Calculated properties

r²SCAN gives K2La(NO3)5·2H2O (Fdd2) a formation energy of -1.08 eV per atom.

r²SCAN predicts that Ga3Nb3Ti2 (P6_3/mcm) has a formation energy of -0.41 eV per atom.

HSEsol gives beryllium tungstate (BeWO4) (F-43m) a formation energy of -2.38 eV per atom.

r2SCAN+rVV10 predicts that mercury sulfide (HgS) (I4_132) has a formation energy of -0.09 eV per atom. Measurements on HgS (α (cinnabar), P3121) find a formation enthalpy of -58.2 kJ/mol, or -0.302 eV/atom (298 K).

r2SCAN+rVV10 gives AgO4Rh2 (R-3m) a formation energy of -0.75 eV per atom.

r²SCAN gives C2Hf5N8Sc5 (R-3m) a formation energy of -1.94 eV per atom.

r²SCAN predicts that monoclinic magnesium nickel hydride has a formation energy of -0.30 eV per atom.

r²SCAN gives Ta2C (P63mc) a formation energy of -0.66 eV per atom. Experimentally, Ta2C (cph metal sublattice) has a formation enthalpy of -210 kJ/mol (298 K).

r2SCAN+rVV10 gives Ca2Cl3NaNi (P4/mmm) a formation energy of -1.51 eV per atom.

r2SCAN+rVV10 gives lithium gallate (LiGaO2) (Pnma) a formation energy of -2.17 eV per atom.

HSE gives scandium oxyiodide (ScOI) (P4/m) a formation energy of -2.62 eV per atom.

r²SCAN predicts that AsAuCs2Mg (Cmcm) has a formation energy of -0.64 eV per atom.